Computed values

With transition-state theory on rev-vdW-DF2//r2SCAN+rVV10, we obtain for the reaction O-H* + Mo(PhEt)2 → O-Mo(PhEt)(PhEt·H)* (Mo(PhEt)2 = bis(ethylbenzene)molybdenum) at a full inhibitor layer of butylphosphonic acid (bound by BuPO3H2 + OH* → PC4H10O3* + H2O; 3.4 per nm²), less one molecule per cell, on a-SiO2 with a surface OH coverage of 4.1 per nm² (1.45 nm² surface unit cell, gas-phase pressure of 10 Pa) (remark: not checked against measurements; a spectator ligand has slipped on or left its metal; an unconfirmed saddle; one patch of a glass that a learned potential made; the slab has a lower form; with estimated vibrations) an Arrhenius activation energy for reaction from the adsorbed state (250 °C) of 3.03 eV, a decadic logarithm of the rate coefficient in s⁻¹ for reaction out of the adsorbed state at 250 °C of -16.4, a log10 of the rate constant of the reverse reaction in s⁻¹ at 250 °C of -3.6 and a log10 of the reaction probability at 250 °C of -27.9.
Calculations on the third transition state in the aqueous cleavage of the Si-O bond of Si(NH2)2(OH)-OSiH3 (a cluster model of silicon oxynitride) by water (helped by H3PO4) (3 further explicit waters, etchant at 1 mol/L, associative path; at this point: Si-O forms) with ωB97M-V/SMD//B3LYP-D4 yield a Wiberg bond index of the Si–O bond to the leaving group of 0.67, an IAO-derived charge of the silicon center of 1.84 e, an IAO charge on the leaving O of -1.02 e and a Wiberg bond index (WBI) for the incipient Si–O bond of 0.07.
With HSE06 hybrid DFT, we obtain for platinum substituting for aluminum in CuAu-ordered GaAlAs2 (ordered alloy) a ZPL position for electron capture by a center of charge 0 of 1.02 eV, a lattice relaxation energy for electron capture by the 0 charge state of 0.18 eV, a ⟨ħω⟩ (e⁻ capture, initial q = 0) of 25 meV, a classical electron capture barrier for charge state 0 of 1.00 eV, an emission peak energy for radiative electron capture in charge state 0 of 0.84 eV and a full width at half maximum of the emission band at 300 K for electron capture at charge 0 of 0.23 eV.
Calculations on neutral loss of SiH3 on electron ionization of gaseous Co(SiH3)(CO)4 (products: Co(CO)4⁺ + SiH3 + 2 e⁻) with ωB97M-V//ωB97X-D3(BJ) (remark: not checked against measurements; far from the other functionals; the double hybrid and the other functionals disagree; a ground state's spin is unsure) yield an E_th (thermochemical, 0 K) of 9.32 eV.
Calculations on the reaction [CH3][N]1[Si]2[N]([CH3])[C]12[CH3]* → cyclo[C(CH3)N(CH3)SiN(CH3)]* on Ru(10-11) with optB88-vdW//rev-vdW-DF2 (remark: not checked against measurements; a bond is so stretched that an adsorbate may be little more than its pieces) yield a ΔE_rxn (species adsorbed separately) of 0.00 eV.
With r2SCAN meta-GGA, we obtain for an O atom (bonded to 2 In, 1 Ga and 1 Zn; 3.89 Å from the defect) at interstitial H (charge -1; as H on metal; nearest metals In at 1.9 Å, In at 2.0 Å, In at 3.6 Å, In at 3.7 Å and In at 3.7 Å) in a-InGaZnO4 at a low density of 5.53 g/cm³ (remark: such values missed their lab check; a learned potential made the glass; usually not the lowest form at this charge) a ¹⁷O QCC (C_Q) of -2.26 MHz and an electric-field-gradient (EFG) asymmetry η of 0.50.
With rev-vdW-DF2, we obtain for the reaction CH3C(O)CC(CH3)O* → CH3C(O)CC(CH2)O* + H* on Mo(110) a d(C–H) at the transition state for the bond being cleaved of 1.45 Å, a magnitude of the imaginary vibrational wavenumber at the saddle point, slab kept rigid of 942 cm⁻¹, a q_ads(TS), net Bader charge of -1.94 e and a ZPVE correction to the forward barrier height of -0.14 eV.
With r2SCAN meta-GGA, we obtain for the phosphorus–vacancy pair moving on the nitrogen sublattice in hexagonal GaN (path: the lowest for long-range travel, charge +1) (remark: a doubtful electronic state; not checked against measurements) a migration energy barrier of 4.37 eV.
With r2SCAN+rVV10, we obtain for NH2 on β-Ga2O3(010) with a fluorinated surface of 2.9 terminal and 8.7 bridging F per nm² (adsorbed without dissociation, 0.73/nm²) (remark: the surface is metastable, as it has a lower form) a surface preparation energy (distortion to the adsorption geometry) of 0.52 eV, a deformation energy of the adsorbate of 0.12 eV, an interaction energy between the deformed adsorbate and the deformed surface of -2.46 eV, a non-local van der Waals contribution to the adsorption energy of -0.11 eV, a zero-point vibrational energy difference upon adsorption of 0.15 eV and a highest harmonic wavenumber of the adsorbate of 3554 cm⁻¹.
Calculations on the etch reaction ZnO(s) + 2 HCl(g) + PEt3(g) → ZnCl2(PEt3)(g) + H2O(g) of crystalline ZnO in P63mc with rev-vdW-DF2//r2SCAN+rVV10 (remark: only r2SCAN+rVV10 has a lab check's verdict) yield an overall reaction energy, normalized per atom removed of -1.22 eV.
With BEEF-vdW on rescaled rev-vdW-DF2 geometries, we obtain for C in place of one Si atom in the top plane of the Si-terminated MnP-type RhSi(011) surface (axes b < a < c) (remark: the same calculation in rev-vdW-DF2 missed its lab check on pure metals) a ΔE for host + CH4(g) → host with C in place of one Si + 2 H2(g) + Si(s) of 4.15 eV and a segregation energy relative to the equivalent site 4.2 Å below the surface (negative if this site is favored) of -0.90 eV.
With r2SCAN meta-GGA, we obtain for an O atom (bonded to 2 In and 2 Zn; 2.22 Å from the defect) at interstitial H (charge -1; as a hydroxyl; nearest metals Zn at 2.4 Å, Zn at 2.4 Å, In at 2.6 Å, In at 2.7 Å and In at 2.9 Å) in amorphous indium gallium zinc oxide with an atomic ratio of In:Ga:Zn = 3:1:2 (remark: such values missed their lab check; a learned potential made the glass; the structure isn't a minimum in HSE06; it may ionize in a larger cell; metals trap two of the electrons, and in HSE06 such forms are almost never as stable as charge +1; includes a lasting rearrangement of the glass) a ¹⁷O QCC (C_Q) of -1.65 MHz and an electric-field-gradient (EFG) asymmetry η of 0.46.
With r2SCAN+rVV10//rev-vdW-DF2, we obtain for the elementary step Rh(acac)2* → Rh(CH3C(O)CHC(CH2)O)(acac)* + H* over Rh(111) (acac: acetylacetonate) (remark: this method puts whole depositions too far uphill; the slab's lower magnetic state isn't used) a ΔE_rxn (species adsorbed separately) of -0.53 eV.
Calculations on sulfur substituting for oxygen in cubic In2O3 (charge +3, spin 1/2, about C1 symmetry, nucleus: In with 4 O at 2.04 to 2.11 Å and 1 S at 2.51 Å, 2.51 Å from the atom with the most spin) with PBEsol on HSE06 geometries (remark: this charge is never the stable one; the isotropic part lacks core polarization) yield an isotropic hyperfine coupling constant a_iso for ¹¹⁵In of -25.2 MHz and an axial hyperfine parameter b for indium-115 (with A∥ = a + 2b) of 13.0 MHz.
Calculations on S-substituted α-PbO2-type TiO2 (1 S_O per 8 f.u.) (stress σ = 0) with DFT-LDA (remark: the same calculation in r2SCAN+rVV10 missed its lab check; functionals give different forms of the α-PbO2-type cell; these methods wrongly put other TiO2 phases below rutile; the α-PbO2-type cell's phonons weren't tested) yield a total energy referenced to the rutile polymorph of -32.3 meV per formula unit.
Calculations on a Ga atom (bonded to 4 O; 2.83 Å from the defect) at interstitial H (charge -1; as H on metal; nearest metals Ga at 1.8 Å, In at 1.8 Å, Zn at 2.5 Å, In at 2.8 Å and Ga at 2.8 Å) in amorphous indium gallium zinc oxide with an atomic ratio of In:Ga:Zn = 4:2:3 with r2SCAN meta-GGA (remark: not checked against measurements; a learned potential made the glass; usually not the lowest form at this charge; without the cell's charged background, about 0.2 eV higher per unit of positive charge; with the core hole its sign may differ) yield an initial-state contribution to the Ga 1s binding energy shift from the average over Ga atoms in the defect-free film of 0.04 eV and an initial-state contribution to the Ga 1s binding energy shift, referenced to the same atom with no defect present of -0.04 eV.
With r2SCAN meta-GGA, we obtain for InTaS2 in P63/mmc (remark: without dispersion, so weakly bound layers or chains may lie too far apart) a cell length a of 3.332 Å and a lattice constant c of 17.121 Å.
Calculations on reacted Cl2 (split into 2 × Cl (on Si)) on clean NiSi(010) slab (Miller indices referred to the Pnma cell with b shortest) (areal coverage of 0.89 per square nanometer) with r2SCAN on r2SCAN+rVV10 geometries (remark: the thin slab distorts; the surface is metastable, as it has a lower form; other products may be lower) yield a post-adsorption work function φ of 5.07 eV.
With ωB97M-V//ωB97X-D3(BJ), we obtain for the gas-phase protolysis MoF6 + H2O2 → Mo(OOH)F5 + HF (remark: this method missed its lab check on transition metals' reaction enthalpies) a ΔH of reaction at 298 K of 5.9 kJ mol⁻¹, a Δ_rG(100 °C, 1 bar) of 9.6 kJ mol⁻¹, a Δ_rG(200 °C, 1 bar) of 10.5 kJ mol⁻¹, a Δ_rG(300 °C, 1 bar) of 11.2 kJ mol⁻¹ and a Δ_rG(400 °C, 1 bar) of 11.9 kJ mol⁻¹.
Calculations on a complex of a hydrogen interstitial and a hydrogen interstitial in zinc-blende ZnS in F-43m (charge-state-specific ground-state geometry) with r2SCAN meta-GGA (remark: the pair may not be bound; not checked against measurements) yield a (+2/0) level relative to the valence band maximum of 0.20 eV, a ∂(ε(+2/0) − E_VBM)/∂P of -68 meV/GPa and a linear pressure coefficient of E_CBM − ε(+2/0) of 126 meV/GPa.
Calculations on a free-standing (101) slab of polar orthorhombic (Pca21) ZrO2 with 12 cation layers (polar along c, both faces bare and identified by their as-cleaved polarity) with LDA on r2SCAN+rVV10 geometries (remark: not checked against measurements) yield an energy of the parent bulk crystal relative to the bulk monoclinic (P21/c) phase of 40.1 meV per cation.
With r2SCAN molecular dynamics, we obtain for one impact of a neutral 25 eV F atom on bare Cu(111) (incident along the normal, aimed at a point 0.1 Å from the highest Cu atom, on a line that passes 0.10 Å from Cu at the top and 1.36 Å from Cu 2.1 Å below the top, slab at 0 K, depths below the host's highest atom, negative above it) (remark: the pseudopotentials make the closest collision's repulsion too low; one trajectory, not a mean) an increase in potential energy at t = 62.6 fs of 10.45 eV and an increase in potential energy at t = 148.6 fs of 9.96 eV.
Calculations on the reaction CoH(PF3)4* → Co(PF3)4* + H* on Al/Co-terminated CoAl(110) with rev-vdW-DF2 (remark: this method puts whole depositions too far uphill) yield a ΔE_rxn (species adsorbed separately) of -1.80 eV.
With PBEsol + Boltzmann transport with a constant relaxation time, we obtain for Na in Im-3m (r2SCAN structure) (remark: the same calculation in r2SCAN missed its lab check on Hall coefficients for a constant mean free path) an ordinary low-field Hall coefficient R_H at 295 K (negative for electrons) of -2.35 ×10⁻¹⁰ m³/C.